DFT results

According to HSE06, a (100)-oriented film of Au2Ag3 (~10 Å thick, outermost Ag replaced by Cu) (remark: doubtful) has a work function of 4.7 eV. At the PBEsol level, the (100) surface of BaPt2As2 [I4/mmm] (6.7 Å film) shows a work function of 3.9 eV. At the r²SCAN level, the HfZrAuAg(1 1 0) surface [P4mm] (film thickness 7.3 Å) shows a work function of 4.2 eV. At the PBEsol level, a (11-20) film of BaAgSi (about 11 Å thick (on the ordered crystal's own axes), with Zn for the outermost Ag) shows a work function of 3.1 eV.